Calculations on ZnCu2Ge5P8 (P-4) with DFT-r2SCAN yield a total magnetic moment per atom of 0.0 μB per atom.